DFT results

Compound  Theory  Remark  Electron barrier [eV]  Hole barrier [eV]
Gd₅Si₃/Si (111) interface, with segregated Al  r2SCAN with HSE06 band edges  this method failed its lab check; 4f levels left out  0.38  0.74